Simulation summary

| crystal | case | functional | remark | A_iso(¹³C) [MHz] | b(¹³C) (where A∥ = a + 2b) [MHz] | net spin within the atom's Voronoi cell [electrons] | site-projected net spin of s character (PAW sphere) [electrons] | p-orbital spin population in the atom's PAW sphere [electrons] |
|---|---|---|---|---|---|---|---|---|
| 4H-silicon carbide | oxygen–phosphorus defect pair (O(i)–P(Si)), 4H polytype, charge 0, spin 1/2, on the hexagonal site of Si, about Cs symmetry, nucleus: C with 4 Si at 1.88 to 1.89 Å, 4.43 Å from the atom with the most spin, mean of 2 alike | HSE | this charge is never the stable one | 18.5 | 0.91 | 0.010 | 0.003 | 0.004 |